KLaGeSe₄ [#4] / r²SCAN+rVV10 and r²SCAN / elastic constant (C46) 0.0 GPa
Y₃AlS₆ [#36] / DFT (r2SCAN) / elastic constant (C44) 25.3 GPa / elastic constant (C55) 27.1 GPa / elastic constant (C66) 24.8 GPa
MgMn₅O₇F [#160] / r²SCAN+U and HSE06 / elastic constant (C11) 226 GPa / elastic constant (C12) 118 GPa / elastic constant (C13) 96.4 GPa / elastic constant (C33) 231 GPa / elastic constant (C44) 45.7 GPa / elastic constant (C14) 16.7 GPa
CrTaNbO₆ [#102] / PBEsol+U / elastic constant (C11) 297 GPa / elastic constant (C12) 207 GPa / elastic constant (C13) 171 GPa / elastic constant (C33) 389 GPa / elastic constant (C44) 106 GPa / elastic constant (C66) 221 GPa
Zn(IO3)2 [P21] / DFT (r2SCAN) / elastic constant (C11) 95.9 GPa / elastic constant (C12) 24.2 GPa / elastic constant (C13) 38.3 GPa / elastic constant (C22) 28.6 GPa / elastic constant (C23) 31.8 GPa / elastic constant (C33) 94.6 GPa
AgInTe₂ [#33] / r²SCAN+rVV10 and r²SCAN / elastic constant (C44) 11.4 GPa / elastic constant (C55) 10.7 GPa / elastic constant (C66) 12.8 GPa
Ba₃SrMg₂Si₄O₁₄ [#8] / DFT (r2SCAN) / elastic constant (C44) 42.9 GPa / elastic constant (C55) 45.3 GPa / elastic constant (C66) 41.9 GPa / elastic constant (C15) -0.3 GPa / elastic constant (C25) -1.2 GPa / elastic constant (C35) -1.9 GPa
CuAlTe2 [Pm] / r²SCAN+rVV10 and r²SCAN / elastic constant (C44) 7.4 GPa / elastic constant (C55) 12.3 GPa / elastic constant (C66) 0.8 GPa / elastic constant (C15) 4.2 GPa / elastic constant (C25) 1.6 GPa / elastic constant (C35) -0.5 GPa
Cu₂CdGeSe₃S [#8] / DFT (r2SCAN) / elastic constant (C46) -0.4 GPa
TiAuGa [#216] / DFT (r2SCAN) / elastic constant (C11) 174 GPa / elastic constant (C12) 112 GPa / elastic constant (C44) 73.0 GPa
Sr3Gd4O9 [R3] / r²SCAN and HSE06 / elastic constant (C15) 2.3 GPa
SrGeTeO₆ [#149] / DFT (r2SCAN) / elastic constant (C11) 260 GPa / elastic constant (C12) 111 GPa / elastic constant (C13) 55.9 GPa / elastic constant (C33) 129 GPa / elastic constant (C44) 45.1 GPa / elastic constant (C15) -19.9 GPa
C10H24BrN2NaO5 [C2] / r²SCAN+rVV10 and r²SCAN / elastic constant (C44) 7.0 GPa / elastic constant (C55) 4.9 GPa / elastic constant (C66) 8.8 GPa / elastic constant (C15) 2.1 GPa / elastic constant (C25) 0.8 GPa / elastic constant (C35) -0.8 GPa
KSr₄(BO₃)₃ [#40] / DFT (r2SCAN) / elastic constant (C11) 166 GPa / elastic constant (C12) 51.1 GPa / elastic constant (C13) 51.4 GPa / elastic constant (C22) 124 GPa / elastic constant (C23) 54.5 GPa / elastic constant (C33) 162 GPa
CsNa2Be6(BO3)5 [C2] / DFT (r2SCAN) / elastic constant (C11) 196 GPa / elastic constant (C12) 44.9 GPa / elastic constant (C13) 73.5 GPa / elastic constant (C22) 215 GPa / elastic constant (C23) 63.2 GPa / elastic constant (C33) 219 GPa
CaBi₂TiO₆ [#146] / DFT (r2SCAN) / elastic constant (C11) 166 GPa / elastic constant (C12) 125 GPa / elastic constant (C13) 36.7 GPa / elastic constant (C33) 93.2 GPa / elastic constant (C44) 30.4 GPa / elastic constant (C14) 6.4 GPa
AgBiMo₂O₈ [#82] / DFT (r2SCAN) / elastic constant (C16) 12.8 GPa
LuYO₂(O₂) [#8] / DFT (r2SCAN) / elastic constant (C11) 254 GPa / elastic constant (C12) 151 GPa / elastic constant (C13) 112 GPa / elastic constant (C22) 241 GPa / elastic constant (C23) 123 GPa / elastic constant (C33) 230 GPa
Sc₂AlMoO₆ [#146] / r²SCAN+U and HSE06 / elastic constant (C11) 347 GPa / elastic constant (C12) 172 GPa / elastic constant (C13) 141 GPa / elastic constant (C33) 269 GPa / elastic constant (C44) 103 GPa / elastic constant (C14) -2.6 GPa
Mn₂VO₉ [#4] / r²SCAN+U+rVV10 and HSE06 / elastic constant (C46) -3.1 GPa
Cd₃Se₂S [#9] / r²SCAN+rVV10 and r²SCAN / elastic constant (C44) 12.9 GPa / elastic constant (C55) 12.8 GPa / elastic constant (C66) 17.7 GPa / elastic constant (C15) 6.9 GPa / elastic constant (C25) -6.8 GPa / elastic constant (C35) -0.1 GPa
CaNbO₂N [#26] / DFT (r2SCAN) / elastic constant (C11) 331 GPa / elastic constant (C12) 94.7 GPa / elastic constant (C13) 88.6 GPa / elastic constant (C22) 262 GPa / elastic constant (C23) 71.3 GPa / elastic constant (C33) 226 GPa
Mg₃HgS₄ [#31] / DFT (r2SCAN) / elastic constant (C44) 16.9 GPa / elastic constant (C55) 16.9 GPa / elastic constant (C66) 18.4 GPa
SrSi₆N₈ [#44] / DFT (r2SCAN) / elastic constant (C11) 280 GPa / elastic constant (C12) 98.8 GPa / elastic constant (C13) 65.6 GPa / elastic constant (C22) 323 GPa / elastic constant (C23) 75.6 GPa / elastic constant (C33) 384 GPa
Tl₂CdGeTe₄ [#121] / r²SCAN+rVV10 and r²SCAN / elastic constant (C11) 38.8 GPa / elastic constant (C12) 20.0 GPa / elastic constant (C13) 17.7 GPa / elastic constant (C33) 60.9 GPa / elastic constant (C44) 13.9 GPa / elastic constant (C66) 13.2 GPa
Ge₂P₂S₆ [#7] / r²SCAN+rVV10 and r²SCAN / elastic constant (C46) -1.5 GPa
LaYO₂(O₂) [#8] / DFT (r2SCAN) / elastic constant (C46) 13.0 GPa
GaCrSbO6 [P42nm] / r²SCAN+U and HSE06 / elastic constant (C11) 303 GPa / elastic constant (C12) 193 GPa / elastic constant (C13) 163 GPa / elastic constant (C33) 463 GPa / elastic constant (C44) 72.4 GPa / elastic constant (C66) 220 GPa
Al₂TeS₂ [#109] / r²SCAN+rVV10 and r²SCAN / elastic constant (C11) 71.8 GPa / elastic constant (C12) 11.0 GPa / elastic constant (C13) 17.8 GPa / elastic constant (C33) 60.4 GPa / elastic constant (C44) 25.9 GPa / elastic constant (C66) 17.4 GPa
BeSO₄ [#82] / DFT (r2SCAN) / elastic constant (C11) 88.6 GPa / elastic constant (C12) -22.0 GPa / elastic constant (C13) 29.6 GPa / elastic constant (C33) 103 GPa / elastic constant (C44) 38.9 GPa / elastic constant (C66) 34.9 GPa
NaVO₂F₂ [#4] / DFT (r2SCAN) / elastic constant (C44) 9.1 GPa / elastic constant (C55) 12.4 GPa / elastic constant (C66) 49.0 GPa / elastic constant (C15) 5.4 GPa / elastic constant (C25) 3.9 GPa / elastic constant (C35) -10.3 GPa
Zn4TeSe3 [P-43m] / r²SCAN+rVV10 and r²SCAN / elastic constant (C11) 86.6 GPa / elastic constant (C12) 51.6 GPa / elastic constant (C44) 38.9 GPa